Simulation summary

Formula; Space group; Method; Result
Ho3PON4; I4/mcm; r2SCAN meta-GGA; "basal-plane hole effective mass 1.3 m_e; hole eff. mass (c direction) 0.46 m_e"
Na2HfTeO6; R-3; r2SCAN meta-GGA; "basal-plane hole effective mass 4.3 m_e; hole eff. mass (c direction) 2.4 m_e"
Cs2Cu2PaSe4; C2/m; r2SCAN+rVV10; effective hole mass parallel to b 31 m_e
Sr2SnSe2S2; P21/m; r2SCAN+rVV10; "effective hole mass parallel to b 0.29 m_e; hole effective mass at 7° from the normal to the ab plane 1.6 m_e; effective mass of holes at 7° to the a-axis 1.8 m_e"
Ag2NiSnF8; P2/m; r2SCAN+U; hole mass 2° off [101] 3.5 m_e
Ra2DyCu2CoO7; Pmmm; r2SCAN+U; "effective hole mass parallel to b 0.39 m_e; effective hole mass parallel to a 0.39 m_e"
SrCd3O4; Cmmm; r2SCAN meta-GGA; "effective hole mass parallel to b 0.57 m_e; hole eff. mass (c direction) 1.5 m_e; effective hole mass parallel to a 1.6 m_e"
Sr2ZnRhO5; Cmc21; r2SCAN meta-GGA; "effective hole mass parallel to a 1.8 m_e; effective hole mass parallel to b 3.9 m_e; hole eff. mass (c direction) 7.2 m_e"
Ti3SBr6Cl; P3m1; r2SCAN+U+rVV10; basal-plane hole effective mass 11 m_e
La3NpO7; P-1; r2SCAN meta-GGA; "hole mass 12° off [01−1] 11 m_e; hole mass 12° off [111] 12 m_e; hole effective mass at 22 degrees from the direction perpendicular to the bc plane 18 m_e"
K3NaCu2P2; Pm; r2SCAN meta-GGA; "hole effective mass at 7° from the normal to the ab plane 1.5 m_e; effective hole mass parallel to b 1.9 m_e; effective mass of holes at 7° to the a-axis 5.3 m_e"
CeHf3O8; P1; r2SCAN meta-GGA; "hole effective mass at 4° from the normal to the ab plane 1.4 m_e; effective mass of holes at 34° to the b-axis 3.7 m_e; hole effective mass at 35 degrees from the direction perpendicular to the bc plane 11 m_e"
LiAgSn2Cl6; R3; r2SCAN+rVV10; "basal-plane hole effective mass 5.0 m_e; hole eff. mass (c direction) 8.5 m_e"
NaSb3O4Br2; Amm2; r2SCAN meta-GGA; "effective hole mass parallel to b 0.76 m_e; effective hole mass parallel to a 1.4 m_e; hole eff. mass (c direction) 2.1 m_e"
TlGdCu2F8; I422; r2SCAN meta-GGA; "basal-plane hole effective mass 9.1 m_e; hole eff. mass (c direction) 7.4 m_e"
TlLaIn2Cl6; R3; r2SCAN+rVV10; "basal-plane hole effective mass 2.6 m_e; hole eff. mass (c direction) 1.5 m_e"